Simulation summary

According to DFT (r2SCAN), Ca$_{6}$Ag$_{2}$Ga in Fmmm, no. 69 has a reflectance at 450 nm of 46 %, a reflectance at 550 nm of 77 %, a reflectance at 633 nm of 78 % and a reflectance at 650 nm of 78 %.